Calculated properties

With HSE, we obtain for a neutral Ba vacancy in BaCuBiAs [P4/nmm] (32-atom cell) a density of electronic states g(E) within roughly 0.4 eV on either side of the Fermi level of 0.443 states/eV per atom.

With N12, we obtain for Ru$_{2}$PtNiSi$_{4}$ [Amm2] a density of electronic states g(E) within roughly 0.4 eV on either side of the Fermi level of 0.477 states/eV per atom.

With r²SCAN, we obtain for a neutral carbon interstitial defect in Sr$_{2}$Ti$_{2}$O$_{5}$ [P4/mmm] (36-site supercell) a density of electronic states g(E) within roughly 0.4 eV on either side of the Fermi level of 0.260 states/eV per atom.

With r²SCAN, we obtain for a neutral Nb-on-Zn antisite in NbPd6Zn [P4/mmm] (32-atom cell) a density of electronic states g(E) within roughly 0.4 eV on either side of the Fermi level of 0.321 states/eV per atom.

Calculations on W substituting for Ti (next to 6 C) in Ti8In2C3N3 [P-3m1] (12.5% W) with WC yield a density of electronic states g(E) within roughly 0.4 eV on either side of the Fermi level of 0.405 states/eV per atom.

With HISS, we obtain for Pt$_{2}$AgSe$_{4}$ [I4$_{1}$/amd] a density of electronic states g(E) within roughly 0.4 eV on either side of the Fermi level of 0.429 states/eV per atom.

Calculations on LaCu$_{2}$Bi$_{2}$S$_{2}$O$_{4}$ [C2/m] with SG4 yield a density of electronic states g(E) within roughly 0.4 eV on either side of the Fermi level of 0.369 states/eV per atom.

Calculations on Nb3Cr [Fm-3m] with WC yield a density of electronic states g(E) within roughly 0.4 eV on either side of the Fermi level of 1.244 states/eV per atom.

Calculations on neutral interstitial niobium in YNb$_{2}$Ru$_{3}$ [P4/mmm] (24-site supercell) with WC yield a density of electronic states g(E) within roughly 0.4 eV on either side of the Fermi level of 0.820 states/eV per atom.

With r2SCAN+rVV10+SOC, we obtain for a neutral gallium monovacancy (5-fold site) in La$_{2}$Rh$_{4}$ZnGa$_{3}$ [P-4m2] (30-site supercell) a density of electronic states g(E) within roughly 0.4 eV on either side of the Fermi level of 0.456 states/eV per atom.

Calculations on a zinc substitutional on platinum in Ti$_{6}$PtSn [Pm-3] (1 out of 4) with BEEF-vdW yield a density of electronic states g(E) within roughly 0.4 eV on either side of the Fermi level of 1.196 states/eV per atom.

With r²SCAN, we obtain for a chlorine substitutional on sulfur (site 1 of 3) in a sheet of TaWS$_{3}$Se (1 out of 18) a density of electronic states g(E) within roughly 0.4 eV on either side of the Fermi level of 0.331 states/eV per atom.

Calculations on Ta$_{8}$Co [I4/mmm] with LDA yield a density of electronic states g(E) within roughly 0.4 eV on either side of the Fermi level of 0.994 states/eV per atom.

With GGA-PBEsol, we obtain for a neutral oxygen monovacancy (site 1 of 3) in Ba$_{3}$Mn$_{2}$CoO$_{9}$ [R3m] (30-site supercell) a density of electronic states g(E) within roughly 0.4 eV on either side of the Fermi level of 0.350 states/eV per atom, a net spin magnetization integrated over the cell of 0.000 μ_B and a maximum site-projected spin moment of 2.320 μ_B.

With r²SCAN, we obtain for a lead substitutional on aluminum (site 1 of 3) in Ca$_{2}$MgAg$_{3}$Al$_{4}$ [C222] (1 out of 12) a density of electronic states g(E) within roughly 0.4 eV on either side of the Fermi level of 0.459 states/eV per atom.

With HSE, we obtain for Nb$_{3}$Ir [Pm-3n] a density of electronic states g(E) within roughly 0.4 eV on either side of the Fermi level of 0.462 states/eV per atom.

With GGA-PBEsol, we obtain for NiPt$_{3}$Ge$_{2}$ [Pmc2$_{1}$] a density of electronic states g(E) within roughly 0.4 eV on either side of the Fermi level of 0.401 states/eV per atom, a shear modulus (VRH average) of 39.39 GPa, a Young's modulus (Voigt–Reuss–Hill average) of 110.5 GPa, a highest Γ-point phonon frequency of the simulation cell of 285.2 cm^-1, a ν$_{VRH}$ of 0.403 and a longitudinal wave velocity of the polycrystalline aggregate of 4.024 km s⁻¹.

With HSE, we obtain for a tantalum substitutional on niobium in Nb$_{2}$Cu$_{3}$Si [P6$_{3}$/mmc] (1 out of 12) a density of electronic states g(E) within roughly 0.4 eV on either side of the Fermi level of 0.621 states/eV per atom.

With GGA-PBEsol, we obtain for a neutral copper-on-silver antisite in W$_{2}$Ag$_{2}$CuAl$_{3}$ [P4mm] (32-site supercell) a density of electronic states g(E) within roughly 0.4 eV on either side of the Fermi level of 0.601 states/eV per atom.

Calculations on a neutral Sr vacancy in Ba3SrAu4 [Im-3m] (32-atom cell) with GGA-PBEsol yield a density of electronic states g(E) within roughly 0.4 eV on either side of the Fermi level of 0.678 states/eV per atom.

With HSE, we obtain for a neutral molybdenum monovacancy in MoPd$_{2}$Au$_{2}$ [P-3m1] (35-site supercell) a density of electronic states g(E) within roughly 0.4 eV on either side of the Fermi level of 0.419 states/eV per atom.

With r²SCAN, we obtain for a neutral aluminum-on-yttrium antisite (12-fold site) in Y$_{3}$Co$_{2}$Al$_{9}$ [C2/m] (28-site supercell) a density of electronic states g(E) within roughly 0.4 eV on either side of the Fermi level of 0.384 states/eV per atom.

Calculations on a neutral scandium-on-gallium antisite (site 1 of 3) in Sc$_{4}$Ga$_{3}$Ge [Pmm2] (32-site supercell) with LDA yield a density of electronic states g(E) within roughly 0.4 eV on either side of the Fermi level of 0.770 states/eV per atom.

With MVS, we obtain for a neutral Pt vacancy in Pt2CuAl [Pmmm] (32-atom cell) a density of electronic states g(E) within roughly 0.4 eV on either side of the Fermi level of 0.243 states/eV per atom.